{"compound": "a-Al2O3 between two TaN(001) contacts (4.8 extra O/nm²)", "system": "model's 9 Ta atoms bonded to six N and one Ta in the electrode in a stack", "method": "PBEsol on r2SCAN geometries", "remark": "atoms' shifts narrowly missed their lab check; one small model of the interface; the stack has a lower, rebuilt form", "initial-state ⟨ΔEB⟩ of Ta 4f referenced to the mean line inside the electrode [eV]": -0.24, "lowest Ta 4f binding energy shift in the initial-state approximation, relative to the average binding energy in the electrode interior [eV]": -0.41, "maximum initial-state contribution to the Ta 4f binding-energy shift, measured from the mean line inside the electrode [eV]": -0.04}
{"compound": "a-HfO2 between two TaN(001) contacts (4.8 extra O/nm²)", "system": "model's 8 Ta atoms bonded to six N and one Ta in the electrode in a stack", "method": "PBEsol on r2SCAN geometries", "remark": "atoms' shifts narrowly missed their lab check; one small model of the interface; the stack has a lower, rebuilt form", "initial-state ⟨ΔEB⟩ of Ta 4f referenced to the mean line inside the electrode [eV]": -0.14, "lowest Ta 4f binding energy shift in the initial-state approximation, relative to the average binding energy in the electrode interior [eV]": -0.33, "maximum initial-state contribution to the Ta 4f binding-energy shift, measured from the mean line inside the electrode [eV]": 0.12}